Simulation summary

With r²SCAN, we obtain for Be on Al's site next to interstitial H in zinc-blende AlAs (space group F-43m) (charge 0, C3v symmetry, local vibrational mode: the 2nd highest of 5, 2-fold degenerate) a harmonic frequency ω of 540 cm⁻¹, a harmonic frequency calculated in the 64-atom host supercell with one k-point of 553 cm⁻¹ and a wavenumber ν̃ in the harmonic approximation for ²H on the defect's H site of 536 cm⁻¹.
Calculations on Si on Ga's site next to Zn on Ga's site in zinc-blende GaAs (space group F-43m) (charge 0, Cs symmetry, local vibrational mode: the 3rd highest of 3) with RPBE at r2SCAN's lattice yield a harmonic frequency calculated in the 64-atom host supercell with one k-point of 377 cm⁻¹.
With GGA-PBEsol, we obtain for a pair made of N replacing Se and Re replacing W in 2H-WSe2 (2H polytype, at the measured lattice, charge 0, Cs symmetry, local vibrational mode: the 3rd highest of 4, mainly a stretch of Re-N) a harmonic frequency ω of 552 cm⁻¹.
With PBEsol at r2SCAN's lattice, we obtain for a pair made of N replacing O and Sr replacing Hf in ferroelectric orthorhombic HfO2 (charge +2, at a 3-fold site of O, C1 symmetry, local vibrational mode: the highest of 2) (remark: its lab check passed, but had no case like this) a harmonic frequency ω of 1108 cm⁻¹.
With r2SCAN+rVV10, we obtain for the band of the Si-H stretch of SiH bonded to three Si (2 modes per cell) at the reacting site after the step PH3(g) → PH2* + H* (at two bonded surface atoms (bare Ge and bare Ge)) on otherwise H-passivated (110) surface of Si (supercell cross-section 1.3 nm²) (remark: the product may have lower forms) a harmonic vibrational frequency (intensity-weighted average) of 2164 cm⁻¹, an anharmonic wavenumber estimated from a Morse potential of 2085 cm⁻¹ and a harmonic wavenumber with deuterium substituted for hydrogen of 1556 cm⁻¹.
With PBEsol at r2SCAN's lattice, we obtain for a pair made of Si replacing La and Sr replacing La in A-type La2O3 (charge -2, C1 symmetry, local vibrational mode: the highest of 2, mainly a stretch of O-Si) (remark: its lab check passed, but had no case like this; the structure may be metastable in r2SCAN) a harmonic frequency ω of 668 cm⁻¹.
With GGA-PBEsol, we obtain for the band of the symmetric C-H stretch of CH3 bonded to three Mo (one mode per cell) at the reacting site after the step GaMe3 → GaMe2* + Me* on bare Mo(110) (1.1 nm² cell) (remark: such values missed their lab check in r2SCAN+rVV10; the product may have lower forms) a harmonic frequency ω of 2625 cm⁻¹.
Calculations on a pair made of Mg replacing Zr and Si replacing Zr in baddeleyite (ZrO2) (charge -2, C1 symmetry, local vibrational mode: the 3rd highest of 3, mainly a stretch of O-Si) with RPBE at r2SCAN's lattice (remark: its lab check passed, but had no case like this; the structure may be metastable in r2SCAN) yield a harmonic frequency ω of 842 cm⁻¹.
With rev-vdW-DF2, we obtain for the band of the antisymmetric N-H stretch of weakly hydrogen-bonded NH2 bonded to Si (the higher in wavenumber of 2 such; one mode per cell) at the reacting site after the step N-H* + HfI4 → N-HfI3* + HI on NH2/NH-terminated β-Si3N4(0001) (6.0 NH2 nm⁻², 6.0 NH nm⁻²) (supercell cross-section 1.5 nm²) (remark: such values missed their lab check in r2SCAN+rVV10; the product may have lower forms) a harmonic frequency ω of 3511 cm⁻¹.
Calculations on the band of the scissor of CH2 bonded to O and Ru (one mode per cell) at the reacting site after the step OMe* → H2C=O* + H* (earlier: OMe is adsorbed alone) on Ru(0001) with no preadsorbed species (supercell cross-section 1.0 nm²) with GGA-PBEsol (remark: such values missed their lab check in r2SCAN+rVV10; the product may have lower forms) yield a harmonic frequency ω of 1375 cm⁻¹.
Calculations on the band of the O-H stretch of OH bonded to Hf (the higher in wavenumber of 2 such; one mode per cell) at the reacting site after the step O-HfCl2(OH)* + H2O → O-HfCl(OH)2* + HCl (earlier: HfCl4 binds at O-H and loses Cl as HCl, then H2O replaces the grafted group's Cl with OH, releasing HCl) on α-cristobalite SiO2(101) with 4.9 single silanols per nm² (1.6 nm² cell) with rev-vdW-DF2 (remark: such values missed their lab check in r2SCAN+rVV10; the product may have lower forms) yield a harmonic frequency ω of 3816 cm⁻¹.
Calculations on the band of the bend of OH bonded to Ta (the 3rd highest in wavenumber of 3 such; one mode per cell) on Ta2O5 (amorphous, surface OH: 4.7 nm⁻²) (supercell cross-section 1.3 nm²) with rev-vdW-DF2 (remark: such values missed their lab check in r2SCAN+rVV10; one small patch, and a learned potential made the glass; less sure, as it couples to atoms that were held) yield a harmonic frequency ω of 511 cm⁻¹.
With r2SCAN+rVV10, we obtain for the band of the rock of CH3 bonded to Al (mixed with the bend of OH bonded to two Al; antisymmetric Al-C stretch of CH3 bonded to Al; the 3rd highest in wavenumber of 3 such; 7 modes per cell) at the reacting site after the step O-SiMe3* + Al2Me6 → O-Al2Me5* + SiMe4 (earlier: SiMe3(NMe2) binds at O-H and loses NMe2 as HNMe2) on hydroxyl-terminated α-Al2O3(0001) (15.3 μ-OH/nm²) (supercell cross-section 1.4 nm²) (remark: such values missed their lab check in r2SCAN+rVV10; the product may have lower forms; less sure, as it couples to atoms that were held) a harmonic vibrational frequency (intensity-weighted average) of 634 cm⁻¹ and a harmonic wavenumber with deuterium substituted for hydrogen of 505 cm⁻¹.
Calculations on a pair made of interstitial C and interstitial C in cubic diamond (C) (charge -1, C1 symmetry, local vibrational mode: the 2nd highest of 9 found about its light atoms) with r²SCAN yield a harmonic frequency ω of 1837 cm⁻¹ and a harmonic wavenumber for ¹²C → ¹³C isotopic substitution at both C sites of the defect of 1827 cm⁻¹.
Calculations on a pair made of a B substitutional and a Si substitutional in alpha-Ge (at the measured lattice, charge -1, C3v symmetry, local vibrational mode: the 4th highest of 4) with r²SCAN yield a harmonic frequency ω of 324 cm⁻¹, a harmonic frequency with the defect's ²⁸Si replaced by ³⁰Si of 318 cm⁻¹ and a harmonic LVM frequency for ¹⁰B instead of ¹¹B at the defect B site of 326 cm⁻¹.
Calculations on Si on In's site next to interstitial H in CuAu-I ordered InGaAs2 (space group P-4m2) (In and Ga in alternate (001) planes (the real alloy is mostly random), charge 0, Cs symmetry, local vibrational mode: the 3rd highest of 5, a bend or wag of H across its bond to Si) with PBEsol at r2SCAN's lattice yield a harmonic frequency calculated in the 64-atom host supercell with one k-point of 750 cm⁻¹.